Task: estimate the rVV10 result for a sheet of lead monoxide (space group P4/nmm) (2 monolayers).
Answer: ionization potential (IP) 4.5 eV

Q: What does PBEsol give for an As_Ge center (site 1 of 5) in Mo4Ge5Si3 (space group Pm) (dopant: As, 10%)?
A: The unit cell dimension a is 6.255 angstrom, the b lattice parameter is 3.379 angstrom, the lattice parameter c is 8.490 angstrom, the doped-site bond distance d_avg, averaged over the 10 nearest neighbours is 2.759 angstrom and the ΔV/V (per-atom volumes) is 0.132 %.

Task: estimate the LDA result for the Mn3Pt (10-10) surface (space group P6_3/mmc) (8.9 Å slab) (remark: doubtful).
Answer: average nearest-neighbor distance ⟨d_NN⟩ 2.330 angstrom, slab thickness between the outermost nuclei 7.219 angstrom and smallest interatomic separation 2.237 angstrom

Q: What does rigid-ion Morse (force field) give for SnSiO4 (space group P2)?
A: The Voigt–Reuss–Hill shear modulus is 12.05 GPa, the polycrystalline Young's modulus (Hill) is 24.13 GPa, the Poisson's ratio (Voigt–Reuss–Hill average) is 0.001, the aggregate compressional wave velocity V_P is 2.630 km s⁻¹, the polycrystalline transverse sound velocity is 1.859 km s⁻¹ and the Debye temperature Θ_D from the average sound velocity is 234.7 K.